In3GaF6 (indium gallium fluoride) in #69, p-type conduction by HSE06 with spin–orbit coupling => thermopower at 300 K for a doping level of 1e+18 cm⁻³ 564 μV K⁻¹, thermopower at 300 K for a doping level of 1e+19 cm⁻³ 366 μV K⁻¹, thermopower at 300 K for a doping level of 1e+20 cm⁻³ 170 μV K⁻¹, thermopower at 300 K for a doping level of 1e+21 cm⁻³ 43 μV K⁻¹
CaZn2(PO4)2 in P-1, electrons by r2SCAN with spin–orbit coupling => thermopower at 300 K for a doping level of 1e+18 cm⁻³ -411 μV K⁻¹, thermopower at 300 K for a doping level of 1e+19 cm⁻³ -219 μV K⁻¹, thermopower at 300 K for a doping level of 1e+20 cm⁻³ -72 μV K⁻¹
Ag3AsS4 (silver thioarsenate) in #218, n-type carriers by HSE06 with spin–orbit coupling => thermopower at 300 K for a doping level of 1e+18 cm⁻³ -307 μV K⁻¹, thermopower at 300 K for a doping level of 1e+19 cm⁻³ -130 μV K⁻¹, thermopower at 300 K for a doping level of 1e+20 cm⁻³ -35 μV K⁻¹
Sb2Se3 in P21/m, holes by r2SCAN with spin–orbit coupling (remark: The undoped crystal's own electrons and holes change the coefficient by 10 μV/K or more up to 10¹⁸ per cm³ at 600 K and up to 10¹⁹ at 900 K, and the second set's often at heavier doping and lower temperature too. Those values hang on the gap, and on giving electrons and holes the same relaxation time. r2SCAN usually makes a gap too narrow. HSE06 gives these bands a gap of 0.42 eV) => thermopower at 300 K for a doping level of 1e+18 cm⁻³ 352 μV K⁻¹, thermopower at 300 K for a doping level of 1e+19 cm⁻³ 165 μV K⁻¹, thermopower at 300 K for a doping level of 1e+20 cm⁻³ 39 μV K⁻¹, thermopower at 300 K for a doping level of 1e+21 cm⁻³ 53 μV K⁻¹
perovskite lanthanum tungsten nitride, p-type conduction by r2SCAN with spin–orbit coupling (remark: The undoped crystal's own electrons and holes change the coefficient by 10 μV/K or more up to 10¹⁸ per cm³ at 900 K, and the second set's often at heavier doping and lower temperature too. Those values hang on the gap, and on giving electrons and holes the same relaxation time. r2SCAN usually makes a gap too narrow. HSE06 gives these bands a gap of 1.91 eV) => thermopower at 300 K for a doping level of 1e+18 cm⁻³ 644 μV K⁻¹, thermopower at 300 K for a doping level of 1e+19 cm⁻³ 446 μV K⁻¹, thermopower at 300 K for a doping level of 1e+20 cm⁻³ 252 μV K⁻¹, thermopower at 300 K for a doping level of 1e+21 cm⁻³ 92 μV K⁻¹
gamma-Si3N4 in Fd-3m, electrons by HSE06 with spin–orbit coupling => thermopower at 300 K for a doping level of 1e+18 cm⁻³ -466 μV K⁻¹, thermopower at 300 K for a doping level of 1e+19 cm⁻³ -272 μV K⁻¹, thermopower at 300 K for a doping level of 1e+20 cm⁻³ -104 μV K⁻¹, thermopower at 300 K for a doping level of 1e+21 cm⁻³ -26 μV K⁻¹
YPS in #62, n-type carriers by r2SCAN with spin–orbit coupling (remark: The undoped crystal's own electrons and holes change the coefficient by 10 μV/K or more up to 10¹⁸ per cm³ at 600 K and up to 10¹⁹ at 900 K, and the second set's often at heavier doping and lower temperature too. Those values hang on the gap, and on giving electrons and holes the same relaxation time. r2SCAN usually makes a gap too narrow. HSE06 gives these bands a gap of 0.89 eV) => thermopower at 300 K for a doping level of 1e+18 cm⁻³ -474 μV K⁻¹, thermopower at 300 K for a doping level of 1e+19 cm⁻³ -276 μV K⁻¹, thermopower at 300 K for a doping level of 1e+20 cm⁻³ -91 μV K⁻¹, thermopower at 300 K for a doping level of 1e+21 cm⁻³ -19 μV K⁻¹
In2AsP in #115, p-type conduction by HSE06 with spin–orbit coupling => thermopower at 300 K for a doping level of 1e+18 cm⁻³ 452 μV K⁻¹, thermopower at 300 K for a doping level of 1e+19 cm⁻³ 262 μV K⁻¹, thermopower at 300 K for a doping level of 1e+20 cm⁻³ 111 μV K⁻¹, thermopower at 300 K for a doping level of 1e+21 cm⁻³ 42 μV K⁻¹